With TM, we obtain for a neutral vacancy on the N sublattice (site 4 of 5) in CHf<sub>3</sub>N<sub>5</sub>Zr<sub>3</sub> (No. 25) (24-atom cell) a mean density of states in a window of roughly ±0.4 eV centred on E<sub>F</sub> of 0.313 states/eV per atom. With rMS-RPBEl, we obtain for WAlO4 (Cmmm) a mean density of states in a window of roughly ±0.4 eV centred on E<sub>F</sub> of 0.185 states/eV per atom. With HSE06 hybrid DFT, we obtain for neutral In on the Cu site in Y-Cu-In compound YCuIn<sub>5</sub> (No. 123) (28-atom cell) a mean density of states in a window of roughly ±0.4 eV centred on E<sub>F</sub> of 0.320 states/eV per atom. With WC, we obtain for LaAu10Ag2 (P-1) a mean density of states in a window of roughly ±0.4 eV centred on E<sub>F</sub> of 0.296 states/eV per atom. Calculations on a neutral vacancy on the S sublattice in AsIn<sub>3</sub>S<sub>2</sub> (No. 71) (30-atom cell) with HSE06 hybrid DFT yield a mean density of states in a window of roughly ±0.4 eV centred on E<sub>F</sub> of 0.228 states/eV per atom. With r2SCAN+SOC, we obtain for the barium tin bismuth oxide Ba<sub>2</sub>SnBiO<sub>6</sub> (No. 225) a mean density of states in a window of roughly ±0.4 eV centred on E<sub>F</sub> of 0.102 states/eV per atom. Calculations on the Co-Ga-Al compound Co<sub>4</sub>GaAl<sub>3</sub> (No. 47) with r2SCAN+rVV10 yield a mean density of states in a window of roughly ±0.4 eV centred on E<sub>F</sub> of 0.474 states/eV per atom. Calculations on Al substituting for Ga (site 3 of 3) in FeIr6Ga5 (C2/m) (1 in 10) with r2SCAN meta-GGA yield a mean density of states in a window of roughly ±0.4 eV centred on E<sub>F</sub> of 0.459 states/eV per atom, a spin polarization near E<sub>F</sub> of -20.57 %, a total spin magnetic moment of the cell of 8.88 Bohr magnetons and a largest local magnetic moment (spin contribution) of 3.393 Bohr magnetons. With HSE06 hybrid DFT, we obtain for Er incorporated on the Nb sublattice in niobium(II) oxide (NbO) (No. 221) (1 in 12) (remark: doubtful) a mean density of states in a window of roughly ±0.4 eV centred on E<sub>F</sub> of 0.314 states/eV per atom and a spin polarization near E<sub>F</sub> of -34.27 %. With DFT (PBEsol), we obtain for Au incorporated on the Pd sublattice in calcium platinum palladium boride CaPt<sub>3</sub>PdB (No. 191) (1 in 6) a mean density of states in a window of roughly ±0.4 eV centred on E<sub>F</sub> of 0.422 states/eV per atom. With DFT-LDA, we obtain for a neutral vacancy on the As sublattice (7-fold site) in scandium arsenide Sc<sub>3</sub>As<sub>2</sub> (No. 62) (40-atom cell) a mean density of states in a window of roughly ±0.4 eV centred on E<sub>F</sub> of 0.904 states/eV per atom. With r2SCAN meta-GGA, we obtain for Al incorporated on the Zn sublattice in V-Zn-Ga compound VZn<sub>3</sub>Ga<sub>3</sub> (No. 166) (1 in 12) a mean density of states in a window of roughly ±0.4 eV centred on E<sub>F</sub> of 0.308 states/eV per atom. Calculations on a neutral vacancy on the Al sublattice in Mn-Fe-Al compound MnFeAl<sub>2</sub> (No. 225) (32-atom cell) with HISS yield a mean density of states in a window of roughly ±0.4 eV centred on E<sub>F</sub> of 0.265 states/eV per atom, a spin polarization near E<sub>F</sub> of -15.08 % and a largest local magnetic moment (spin contribution) of 3.923 Bohr magnetons. Calculations on a neutral vacancy on the Ta sublattice (site 1 of 3) in tantalum molybdenum carbide Ta<sub>3</sub>Mo<sub>3</sub>C<sub>4</sub> (No. 99) (40-atom cell) with DFT (PBEsol) yield a mean density of states in a window of roughly ±0.4 eV centred on E<sub>F</sub> of 0.484 states/eV per atom. Calculations on neutral Cu on the Te site (next to 2 Co and 2 Cu) in cobalt copper telluride Co<sub>3</sub>Cu<sub>3</sub>Te<sub>8</sub> (No. 166) (28-atom cell) with DFT-LDA yield a mean density of states in a window of roughly ±0.4 eV centred on E<sub>F</sub> of 0.569 states/eV per atom. Calculations on Na incorporated on the Si sublattice (6-fold site) in platinum silicide Pt<sub>2</sub>Si<sub>3</sub> (No. 194) (1 in 18) with HSEsol yield a mean density of states in a window of roughly ±0.4 eV centred on E<sub>F</sub> of 0.244 states/eV per atom.